First-principles data

Task: estimate the TASK result for missing O atom with 2 H atoms added, near the boundary of amorphous Al2O3 on amorphous InGaZn4O7 (1.9 Å into the amorphous Al2O3 from interface 1) (remark: one site in one model; one charge is only metastable; the same calculation in HSE06 missed its lab check).
Answer: transition level above valence band of amorphous InGaZn4O7 (+2/0) 2.51 eV

Q: What does r²SCAN give for N on O's site near the interface of amorphous HfO2 on amorphous InGaZn4O7 (2.7 Å into the amorphous InGaZn4O7 from interface 1) (remark: one site in one model; a metastable level in HSE06; the glass itself may hold the carrier; the same calculation in HSE06 missed its lab check)?
A: The transition level above valence band of amorphous InGaZn4O7 (+1/0) is 0.47 eV.